Simulation summary

| Crystal | Symmetry | Method | Result |
|---|---|---|---|
| TlAlSi2Te5 | P1, #1 | HSE06 | theoretical electronic band gap 1.3 eV |
| hafnium oxysulfide | P213, #198 | r2SCAN | elastic shear modulus 65 GPa; elastic modulus 170 GPa |